{"compound": "body-centered cubic W", "measured": "a = 3.16 Å (powder, Debye-Scherrer X-ray diffraction), density = 19.25 g/cm³ (near STP)", "method": "PBE", "lattice constant a [Å]": 3.185, "density [g/cm³]": 18.90, "mean distance to the nearest neighbour [Å]": 2.758}